Within r2SCAN meta-GGA, WMo2Ru5 [Fmm2] is found to have a L* value of 84, an a* (CIELAB colour) of 0.00, a b* (CIELAB color) of -1 and a chroma C* of 1.
Ca2Mo3O8 [P-1] was studied in r2SCAN+U, where its elastic constant C24 equals 2.3 GPa, its elastic constant C25 equals 13.7 GPa, its elastic constant C26 equals -5.9 GPa, its elastic constant C34 equals 5.6 GPa, its elastic constant C35 equals -4.6 GPa and its elastic constant C36 equals -0.5 GPa.
Y2PdPt3Si4 [P-4m2] was studied in r2SCAN meta-GGA, where its B0 equals 163 GPa.
LaPO4 [Pnma] was studied in r2SCAN meta-GGA, where its electron effective mass equals 13.00 m_0.